Relaxed structures from a DFT study of C2H4 adsorbed on bare Al(111)

They can include metastable forms and reference structures, such as a clean host or a free molecule. Learned potentials proposed many of the starting structures, and made any amorphous part.

A slab (Al64C2H4), relaxed in r2SCAN+rVV10 with the first 32 atoms held:
70
Lattice="11.281 0 0 -5.6405 9.7697 0 0 0 28" pbc="T T F"
Al 0 1.628 5
Al 2.82 1.628 5
Al 5.641 1.628 5
Al 8.461 1.628 5
Al -1.41 4.071 5
Al 1.41 4.071 5
Al 4.23 4.071 5
Al 7.051 4.071 5
Al -2.82 6.513 5
Al 0 6.513 5
Al 2.82 6.513 5
Al 5.641 6.513 5
Al -4.23 8.956 5
Al -1.41 8.956 5
Al 1.41 8.956 5
Al 4.23 8.956 5
Al 1.41 0.814 7.303
Al 4.23 0.814 7.303
Al 7.051 0.814 7.303
Al 9.871 0.814 7.303
Al 0 3.257 7.303
Al 2.82 3.257 7.303
Al 5.641 3.257 7.303
Al 8.461 3.257 7.303
Al -1.41 5.699 7.303
Al 1.41 5.699 7.303
Al 4.23 5.699 7.303
Al 7.051 5.699 7.303
Al -2.82 8.141 7.303
Al 0 8.141 7.303
Al 2.82 8.141 7.303
Al 5.641 8.141 7.303
Al -0.001 0.001 9.626
Al 2.81 0.006 9.611
Al 5.619 0.008 9.606
Al 8.45 0.005 9.599
Al 4.221 2.449 9.599
Al 9.861 2.449 9.598
Al 1.417 2.477 9.644
Al 7.037 2.45 9.595
Al 0.008 4.876 9.623
Al 5.63 4.889 9.599
Al 8.443 4.9 9.605
Al -1.436 7.342 9.598
Al 1.421 7.325 9.623
Al 4.204 7.304 9.644
Al 7.04 7.333 9.611
Al 2.774 4.911 9.754
Al -0.061 6.549 11.835
Al -0.022 1.631 11.928
Al 2.831 1.609 11.92
Al 5.637 1.623 11.923
Al 8.444 1.638 11.904
Al 4.277 4.042 11.894
Al -1.448 4.07 11.894
Al 7.052 4.076 11.923
Al -2.845 6.52 11.936
Al 5.663 6.513 11.918
Al -4.236 8.959 11.932
Al -1.429 8.974 11.936
Al 1.392 8.988 11.896
Al 4.217 8.973 11.928
Al 1.367 4.009 12.241
Al 2.85 6.583 12.242
C 1.664 4.667 14.144
C 2.453 5.983 14.146
H 0.677 4.785 14.603
H 1.901 6.79 14.638
H 2.182 3.874 14.692
H 3.412 5.887 14.664

A slab (Al64C2H4), relaxed in r2SCAN+rVV10 with the first 32 atoms held:
70
Lattice="11.281 0 0 -5.6405 9.7697 0 0 0 28" pbc="T T F"
Al 0 1.628 5
Al 2.82 1.628 5
Al 5.641 1.628 5
Al 8.461 1.628 5
Al -1.41 4.071 5
Al 1.41 4.071 5
Al 4.23 4.071 5
Al 7.051 4.071 5
Al -2.82 6.513 5
Al 0 6.513 5
Al 2.82 6.513 5
Al 5.641 6.513 5
Al -4.23 8.956 5
Al -1.41 8.956 5
Al 1.41 8.956 5
Al 4.23 8.956 5
Al 1.41 0.814 7.303
Al 4.23 0.814 7.303
Al 7.051 0.814 7.303
Al 9.871 0.814 7.303
Al 0 3.257 7.303
Al 2.82 3.257 7.303
Al 5.641 3.257 7.303
Al 8.461 3.257 7.303
Al -1.41 5.699 7.303
Al 1.41 5.699 7.303
Al 4.23 5.699 7.303
Al 7.051 5.699 7.303
Al -2.82 8.141 7.303
Al 0 8.141 7.303
Al 2.82 8.141 7.303
Al 5.641 8.141 7.303
Al 2.809 0.005 9.626
Al 5.627 0.009 9.627
Al 8.445 0.011 9.621
Al 11.271 0.004 9.616
Al 1.4 2.449 9.607
Al 4.224 2.446 9.623
Al 7.037 2.451 9.627
Al 9.851 2.451 9.617
Al -0.016 4.894 9.608
Al 2.81 4.89 9.602
Al 5.633 4.893 9.624
Al 8.445 4.895 9.626
Al -1.427 7.337 9.627
Al 1.393 7.342 9.615
Al 4.223 7.336 9.615
Al 7.041 7.334 9.629
Al -0.019 1.639 11.924
Al 2.806 1.639 11.944
Al -1.432 4.084 11.94
Al 1.393 4.084 11.933
Al 4.217 4.08 11.937
Al -0.021 6.528 11.94
Al 2.803 6.528 11.917
Al 4.213 8.967 11.938
Al 5.624 1.639 11.964
Al 8.441 1.641 11.957
Al 7.032 4.082 11.962
Al -2.84 6.526 11.966
Al 5.625 6.524 11.956
Al -4.247 8.967 11.956
Al -1.428 8.968 11.962
Al 1.391 8.969 11.956
H 1.373 2.685 15.231
C 1.047 3.719 15.246
H -0.023 3.892 15.252
H 2.987 4.552 15.27
C 1.917 4.725 15.269
H 1.591 5.759 15.292

A slab (Al64C2H4), relaxed in rev-vdW-DF2 with the first 32 atoms held:
70
Lattice="11.4311 0 0 -5.7155 9.8996 0 0 0 28.3724" pbc="T T F"
Al 0 1.65 5.066
Al 2.857 1.65 5.066
Al 5.716 1.65 5.066
Al 8.573 1.65 5.066
Al -1.429 4.125 5.066
Al 1.429 4.125 5.066
Al 4.286 4.125 5.066
Al 7.145 4.125 5.066
Al -2.857 6.6 5.066
Al 0 6.6 5.066
Al 2.857 6.6 5.066
Al 5.716 6.6 5.066
Al -4.286 9.075 5.066
Al -1.429 9.075 5.066
Al 1.429 9.075 5.066
Al 4.286 9.075 5.066
Al 1.429 0.825 7.4
Al 4.286 0.825 7.4
Al 7.145 0.825 7.4
Al 10.002 0.825 7.4
Al 0 3.3 7.4
Al 2.858 3.3 7.4
Al 5.716 3.3 7.4
Al 8.573 3.3 7.4
Al -1.429 5.775 7.4
Al 1.429 5.775 7.4
Al 4.286 5.775 7.4
Al 7.145 5.775 7.4
Al -2.857 8.249 7.4
Al 0 8.249 7.4
Al 2.858 8.249 7.4
Al 5.716 8.249 7.4
Al 5.713 0.004 9.728
Al -1.438 2.501 9.737
Al 1.451 2.494 9.73
Al 4.294 2.487 9.737
Al 7.138 2.489 9.735
Al 5.713 4.958 9.746
Al -4.279 7.416 9.74
Al -1.419 7.409 9.729
Al 1.424 7.413 9.737
Al 4.302 7.413 9.747
Al -5.706 9.888 9.735
Al -2.851 9.891 9.727
Al 2.86 9.889 9.74
Al -2.818 4.941 9.761
Al 2.823 4.929 9.766
Al 0.003 4.86 9.964
Al 0.012 1.651 11.987
Al 2.875 1.655 12.061
Al 5.727 1.659 12.074
Al 8.58 1.654 12.064
Al 4.299 4.123 12.107
Al 7.151 4.12 12.093
Al -2.859 6.63 12.073
Al 2.877 6.624 12.077
Al 5.724 6.596 12.104
Al 0.012 6.679 12.065
Al -4.269 9.08 12.099
Al -1.423 9.097 12.085
Al 1.446 9.098 12.102
Al 4.309 9.077 12.106
Al -1.49 4.139 12.501
Al 1.51 4.135 12.496
C -0.755 4.128 14.415
C 0.774 4.125 14.411
H -1.17 3.225 14.893
H 1.194 3.23 14.899
H -1.177 5.003 14.935
H 1.197 5.009 14.915

A slab (Al64C2H4), relaxed in vdW-DF2 with the first 32 atoms held:
70
Lattice="11.5698 0 0 -5.7849 10.0198 0 0 0 28.7168" pbc="T T F"
Al 0 1.67 5.128
Al 2.892 1.67 5.128
Al 5.785 1.67 5.128
Al 8.678 1.67 5.128
Al -1.446 4.175 5.128
Al 1.446 4.175 5.128
Al 4.338 4.175 5.128
Al 7.231 4.175 5.128
Al -2.892 6.68 5.128
Al 0 6.68 5.128
Al 2.892 6.68 5.128
Al 5.785 6.68 5.128
Al -4.338 9.185 5.128
Al -1.446 9.185 5.128
Al 1.446 9.185 5.128
Al 4.338 9.185 5.128
Al 1.446 0.835 7.49
Al 4.338 0.835 7.49
Al 7.231 0.835 7.49
Al 10.124 0.835 7.49
Al 0 3.34 7.49
Al 2.892 3.34 7.49
Al 5.785 3.34 7.49
Al 8.678 3.34 7.49
Al -1.446 5.845 7.49
Al 1.446 5.845 7.49
Al 4.338 5.845 7.49
Al 7.231 5.845 7.49
Al -2.892 8.349 7.49
Al 0 8.349 7.49
Al 2.892 8.349 7.49
Al 5.785 8.349 7.49
Al -1.438 2.49 9.81
Al 1.481 2.455 9.794
Al 5.816 5.015 9.833
Al 5.802 9.945 9.845
Al -2.853 9.981 9.837
Al 5.795 0.042 9.867
Al 7.267 2.548 9.885
Al 4.344 2.553 9.88
Al -2.725 5.008 9.893
Al 2.753 4.965 9.871
Al -4.302 7.487 9.852
Al -1.409 7.461 9.909
Al 1.383 7.454 9.911
Al 4.327 7.452 9.857
Al 2.887 9.974 9.855
Al 0.047 4.62 10.827
Al 0.046 1.686 12.122
Al 2.911 1.665 12.217
Al 5.845 1.743 12.242
Al 4.37 4.161 12.248
Al 2.868 6.62 12.24
Al 5.815 6.61 12.198
Al 4.381 9.092 12.233
Al -4.34 9.164 12.23
Al 8.804 1.734 12.255
Al 7.366 4.207 12.282
Al -2.889 6.788 12.312
Al -1.451 9.303 12.261
Al 1.531 9.309 12.294
Al 0.003 6.949 12.407
Al 1.691 4.033 13.08
Al -1.547 4.536 13.165
C -0.67 4.082 14.944
C 0.878 4.241 14.935
H -0.942 3.042 15.156
H 1.157 5.243 15.277
H 1.358 3.528 15.616
H -1.132 4.696 15.727

A slab (Al64C2H4), relaxed in RPBE with the first 32 atoms held:
70
Lattice="11.4942 0 0 -5.7471 9.9543 0 0 0 28.5292" pbc="T T F"
Al 0 1.659 5.095
Al 2.873 1.659 5.095
Al 5.748 1.659 5.095
Al 8.621 1.659 5.095
Al -1.437 4.148 5.095
Al 1.437 4.148 5.095
Al 4.31 4.148 5.095
Al 7.184 4.148 5.095
Al -2.873 6.636 5.095
Al 0 6.636 5.095
Al 2.873 6.636 5.095
Al 5.748 6.636 5.095
Al -4.31 9.125 5.095
Al -1.437 9.125 5.095
Al 1.437 9.125 5.095
Al 4.31 9.125 5.095
Al 1.437 0.829 7.441
Al 4.31 0.829 7.441
Al 7.184 0.829 7.441
Al 10.058 0.829 7.441
Al 0 3.319 7.441
Al 2.873 3.319 7.441
Al 5.748 3.319 7.441
Al 8.621 3.319 7.441
Al -1.437 5.807 7.441
Al 1.437 5.807 7.441
Al 4.31 5.807 7.441
Al 7.184 5.807 7.441
Al -2.873 8.295 7.441
Al 0 8.295 7.441
Al 2.873 8.295 7.441
Al 5.748 8.295 7.441
Al 5.742 0.005 9.776
Al -1.448 2.519 9.79
Al 1.453 2.512 9.783
Al 4.313 2.503 9.784
Al 7.175 2.504 9.782
Al -2.836 4.968 9.814
Al 2.834 4.958 9.819
Al 5.741 4.986 9.79
Al -1.433 7.452 9.775
Al 1.428 7.455 9.784
Al 4.319 7.455 9.791
Al 7.187 7.458 9.782
Al -5.743 9.948 9.78
Al 2.873 9.948 9.787
Al -2.873 9.951 9.773
Al 0 4.894 9.998
Al 0.003 1.668 12.047
Al 2.88 1.672 12.111
Al 5.75 1.672 12.122
Al 8.618 1.669 12.118
Al 7.183 4.148 12.141
Al 5.747 6.637 12.145
Al -2.881 6.668 12.12
Al 0.004 6.716 12.114
Al 2.883 6.662 12.129
Al -4.303 9.135 12.139
Al -1.44 9.15 12.13
Al 1.445 9.151 12.15
Al 4.311 4.153 12.156
Al 4.323 9.132 12.15
Al -1.497 4.165 12.593
Al 1.496 4.164 12.6
C -0.777 4.171 14.537
C 0.759 4.161 14.54
H -1.2 3.278 15.022
H 1.172 3.265 15.026
H 1.185 5.043 15.04
H -1.197 5.056 15.039

A slab (Al64), relaxed in RPBE with the first 32 atoms held:
64
Lattice="11.4942 0 0 -5.7471 9.9543 0 0 0 28.5292" pbc="T T F"
Al 0 1.659 5.095
Al 2.873 1.659 5.095
Al 5.748 1.659 5.095
Al 8.621 1.659 5.095
Al -1.437 4.148 5.095
Al 1.437 4.148 5.095
Al 4.31 4.148 5.095
Al 7.184 4.148 5.095
Al -2.873 6.636 5.095
Al 0 6.636 5.095
Al 2.873 6.636 5.095
Al 5.748 6.636 5.095
Al -4.31 9.125 5.095
Al -1.437 9.125 5.095
Al 1.437 9.125 5.095
Al 4.31 9.125 5.095
Al 1.437 0.829 7.441
Al 4.31 0.829 7.441
Al 7.184 0.829 7.441
Al 10.058 0.829 7.441
Al 0 3.319 7.441
Al 2.873 3.319 7.441
Al 5.748 3.319 7.441
Al 8.621 3.319 7.441
Al -1.437 5.807 7.441
Al 1.437 5.807 7.441
Al 4.31 5.807 7.441
Al 7.184 5.807 7.441
Al -2.873 8.295 7.441
Al 0 8.295 7.441
Al 2.873 8.295 7.441
Al 5.748 8.295 7.441
Al 2.859 0.008 9.805
Al 5.733 0.008 9.805
Al 8.607 0.008 9.805
Al 11.48 0.008 9.805
Al 1.422 2.496 9.805
Al 4.297 2.496 9.805
Al 7.17 2.496 9.805
Al 10.043 2.496 9.805
Al -0.014 4.986 9.805
Al 2.86 4.986 9.805
Al 5.733 4.986 9.805
Al 8.607 4.986 9.805
Al -1.451 7.474 9.805
Al 1.422 7.474 9.805
Al 4.297 7.474 9.805
Al 7.17 7.474 9.805
Al -0.02 1.67 12.18
Al 2.854 1.67 12.18
Al 5.728 1.67 12.18
Al 8.601 1.67 12.18
Al -1.456 4.159 12.18
Al 1.418 4.159 12.18
Al 4.291 4.159 12.18
Al 7.165 4.159 12.18
Al -2.893 6.647 12.18
Al -0.02 6.647 12.18
Al 2.855 6.647 12.18
Al 5.728 6.647 12.18
Al -4.33 9.136 12.18
Al -1.456 9.137 12.18
Al 1.417 9.137 12.18
Al 4.291 9.137 12.18
